First-principles data

Ru₂Al₃ (space group I4/mmm), Ar interstitial migration, at the highest saddle for diffusion within the (001) plane, Ar next to 2 Ru and 3 Al by r²SCAN → shortest Ar-Ru distance 2.16 Å, shortest Ar-Al distance 2.19 Å, distance of Ar from the nearest ideal Ru site 1.59 Å, length of Ar's hop 2.18 Å